Computed values

| Crystal | Space group | System | measured | Functional | Result |
|---|---|---|---|---|---|
| In2GaP2As | P3m1 | - | - | HSE03 | calculated smallest direct gap 0.630 eV |
| La₃ScGe₃ | P6̄m2, hexagonal | point defect Ti_Sc, 1/4 substitution | - | r²SCAN | mean density of states in a window of roughly ±0.4 eV centred on E_F 0.493 states/eV per atom; spin polarization near E_F 17.99 %; total magnetization of the cell 2.151 μ_B; highest spin moment of any atom 1.197 μ_B |
| In2Ga2Se3Te | Pm | - | - | r2SCAN+rVV10 | calculated band-gap energy 0.61 eV |
| wurtzite BP | - | - | BP (adamantine, F-43m): band gap = 2.0 eV (300 K) | HSE | calculated band-gap energy 1.76 eV |
| diamond-cubic Ge | Fd3̄m, cubic | (110) surface, 6.1 Å slab, dangling bonds saturated with H | - | r²SCAN | film thickness t between the outermost non-hydrogen atom centers 3.926 angstrom; d_min (non-H atoms only) 2.436 angstrom |
| RuCoCuAl₃ | Amm2, orthorhombic | - | - | PET-OMat-S (machine-learned potential) | E_form -0.52 eV/atom |
| Al₆AsP₂Sb₃ | Cm, monoclinic | - | - | PET-OMat-S (machine-learned potential) | G_VRH 32.21 GPa; E_VRH 81.62 GPa; highest Γ-point phonon frequency of the simulation cell 396.4 cm-1; ΔE_mix vs. R3m Al₂AsSb and R3m Al₂PSb -0.857 meV/atom |
| Ga₈Se₅Te₂S | - | ultrathin sheet | - | MS2 | conduction band minimum below the vacuum level 3.70 eV |
| LiTlGe | P63mc | - | - | GGA-PBEsol | cell length a 4.492 angstrom; c lattice constant 7.401 angstrom |
| Cu3Au-type TiZn₃ | - | (111) surface, slab thickness = 6.7 Å | - | GGA-PBE | E_vac − E_F 3.92 eV |
| TaNbW2As8 | Cm | - | - | r²SCAN | cell length a 13.59 angstrom; lattice constant b 3.388 angstrom; c lattice constant 9.228 angstrom; crystallographic density D_x 9.768 g/cm3; mean nearest-neighbor separation 2.579 angstrom; β (conventional cell) 96.73 ° |
| NbSn2Se6 | C2/m | - | - | PBE+D3(BJ) | mean density of states in a window of roughly ±0.2 eV centred on E_F 0.264 states/eV per atom |